With PBEsol on r²SCAN+rVV10 geometries, we obtain for an M-phase (P21/c) Hf0.5Zr0.5O2 (-111) film with 5 layers of metal ions and vacuum on both sides (Hf/Zr in alternate layers, double-sided adsorption, 1 H2O per side, cell area 44 Å²) (remark: not checked against measurements; sensitive to the arrangement of H) a magnitude of the vacuum potential step across the slab of 0.54 eV.

With LDA on r²SCAN+rVV10 geometries, we obtain for a slab model of the tetragonal ZrO2 (101) surface (P42/nmc, free-standing, 3 cation layers) (indexed with a = 3.6 Å, b = 3.6 Å, c = 5.2 Å, coverage of 4 H2O per 45 Å² on each surface) (remark: not checked against measurements; sensitive to the arrangement of H) a magnitude of the vacuum potential step across the slab of 0.01 eV.

With LDA on r²SCAN+rVV10 geometries, we obtain for a free-standing (110) film of 10 cation layers cut from zinc blende (F-43m) AlN (indexed on a 4.4 × 4.4 × 4.4 Å cell, 2×2 cell, with 5 H2O taken up on each face per 54 Å² cell) (remark: not checked against measurements; sensitive to the arrangement of H) a magnitude of the vacuum potential step across the slab of 0.00 eV.

With LDA on r²SCAN+rVV10 geometries, we obtain for a free-standing (010) film of 6 cation layers cut from polar orthorhombic (Pca21) HfO2 (polar axis c, with 2 HF taken up on each face per 26 Å² cell) (remark: not checked against measurements; sensitive to the arrangement of H) a magnitude of the vacuum potential step across the slab of 0.00 eV.

Calculations on an unsupported (001) thin film of brookite-phase TiO2 with 6 cation layers (indexed with a = 9.2 Å, b = 5.4 Å, c = 5.1 Å, coverage of 1 NH3 per 50 Å² on each surface) with PBEsol on r²SCAN+rVV10 geometries (remark: not checked against measurements; sensitive to the arrangement of H) yield a magnitude of the vacuum potential step across the slab of 0.00 eV.

With r²SCAN on r²SCAN+rVV10 geometries, we obtain for a freestanding (110) film of cubic-phase CeO2 (fluorite, space group Fm-3m) with a thickness of 8 cation layers (2 H2O(ads) per side per cell, cell area 42 Å²) (remark: not checked against measurements; sensitive to the arrangement of H) a magnitude of the vacuum potential step across the slab of 0.01 eV.

With r²SCAN on r²SCAN+rVV10 geometries, we obtain for an unsupported (001) thin film of β-phase (C2/m) Ga2O3 with a thickness of 6 cation layers (indexing cell 12.2 × 3.0 × 5.8 Å, surface cell 2×1, HF coverage per face: 2 per 37 Å²) (remark: not checked against measurements; sensitive to the arrangement of H) a magnitude of the vacuum potential step across the slab of 0.00 eV.

With PBEsol on r²SCAN+rVV10 geometries, we obtain for a free-standing α-Al2O3(11-20) slab (corundum, R-3c) with 6 cation layers (indexed with a = 4.8 Å, b = 4.8 Å, c = 13.0 Å, coverage of 1 NH3 per 36 Å² on each surface) (remark: not checked against measurements; sensitive to the arrangement of H) a magnitude of the vacuum potential step across the slab of 0.00 eV.